Computed values

Crystal & Space group & Case & Theory & Remark & Highest-frequency Γ mode without LO–TO splitting [cm-1] & measured \\
\hline
BaSrAuSb & F$\bar{4}$3m, cubic & - & DFT-HSE06 & without LO-TO splitting & 102 & - \\
Ca2MgY & P4mm & - & DFT-PBEsol & without LO-TO splitting & 210 & - \\
ZnHgSe2 & Cm & +2% uniaxial strain along [001] & DFT-PBEsol & without LO-TO splitting & 204 & - \\
Sr$_{2}$YAgSe$_{4}$ & P2/m, monoclinic & - & vdW-DF-cx & without LO-TO splitting & 197 & - \\
Mg$_{5}$SSe$_{4}$ & I4/mmm, tetragonal & - & DFT-PBEsol & without LO-TO splitting & 316 & - \\
InAlSe$_{3}$ & C2/m, monoclinic & - & SevenNet-l3i5+D3(BJ) (machine-learned potential) & without LO-TO splitting & 383 & - \\
SrAg2GaSn & Imm2 & - & DFT-PBEsol & without LO-TO splitting & 205 & - \\
SrNiMn$_{2}$ & R3m, rhombohedral & - & PET-OMat-S (machine-learned potential) & not the ground state; without LO-TO splitting & 245 & - \\
BaMgAu$_{2}$In$_{2}$ & P$\bar{3}$m1, trigonal & - & DFT-PBEsol & without LO-TO splitting & 189 & - \\
Mg$_{2}$HfZr$_{3}$In$_{6}$ & I4mm, tetragonal & - & DFT-r2SCAN & without LO-TO splitting & 229 & - \\
Nb1 O10 P2 Sb1 & P4mm & (001) biaxial strain, ε∥ = +1.6%, ε⊥ = 0 & DFT-PBEsol & without LO-TO splitting & 1102 & - \\
GeB$_{2}$ZrS$_{3}$O$_{3}$ & P1, triclinic & - & DFT-r2SCAN & without LO-TO splitting & 1315 & - \\
Sr$_{2}$GeO$_{4}$ & P2$_{1}$/m, monoclinic & - & DFT-r2SCAN & without LO-TO splitting & 748 & - \\
CdI2-type HfTe$_{2}$ & - & 0.5 GPa & rVV10 & without LO-TO splitting & 171 & - \\
CdHg$_{2}$MgTe$_{4}$ & I$\bar{4}$, tetragonal & - & MACE-MPA-0 (machine-learned potential) & without LO-TO splitting & 221 & - \\
Hf2Mo & Cmcm & +2% uniaxial strain along [010], other dimensions held & DFT-r2SCAN & without LO-TO splitting & 188 & - \\
MgNbVO2F8 & Cm & +1.2% uniaxial strain along [100] & rVV10 & without LO-TO splitting & 1065 & - \\
KLiPdF$_{6}$ & P312, trigonal & - & SevenNet-0 (machine-learned potential) & without LO-TO splitting & 584 & - \\
Au$_{2}$ZrP$_{2}$ & P$\bar{3}$m1, trigonal & - & DFT-HSE06 & without LO-TO splitting & 300 & - \\
VMnIn$_{2}$ & F$\bar{4}$3m, cubic & - & DFT-r2SCAN & without LO-TO splitting & 171 & - \\
ZnTiF$_{6}$ & Fm$\bar{3}$m, cubic & - & PBEsol+U & without LO-TO splitting & 679 & - \\
LiSe$_{8}$ & C2/m, monoclinic & - & rVV10 & without LO-TO splitting & 335 & - \\
Ba$_{2}$InPO$_{6}$ & Fm$\bar{3}$m, cubic & +0.75% (001) biaxial strain & DFT-HSE06 & without LO-TO splitting & 761 & - \\
SrNa2SiS3Se & Cm & - & DFT-r2SCAN & without LO-TO splitting & 518 & - \\
1T-HfSe2 & P-3m1 & at 1 GPa & rVV10 & without LO-TO splitting & 209 & - \\
BaGa$_{3}$Sn & I4mm, tetragonal & - & DFT-PBEsol & without LO-TO splitting & 181 & - \\
rhombohedral BiFeO$_{3}$ & - & - & DFT-r2SCAN & without LO-TO splitting & 630 & highest zone-centre phonon = 525 cm⁻¹ (rhombohedral R3c, bulk sample, E mode, Raman spectroscopy) \\
HfGe$_{2}$ & Cmcm, orthorhombic & - & PET-MAD-S 1.6 (machine-learned potential) & without LO-TO splitting & 242 & - \\
LaRh2Si2N & I4/mmm & +4.5% biaxial strain in the (100) plane, other dimensions held & DFT-r2SCAN & without LO-TO splitting & 756 & - \\
LaPdInGa$_2$ & I-4m2 & on the lattice of LaPdHgGa2 & DFT-PBEsol & without LO-TO splitting & 254 & - \\
CdGeBi$_{2}$ & I$\bar{4}$2d, tetragonal & - & DFT-PBEsol & without LO-TO splitting & 183 & - \\
NiRhAl2 & R3m & on the lattice of NiAgAl2 & DFT-HSE06 & without LO-TO splitting & 331 & - \\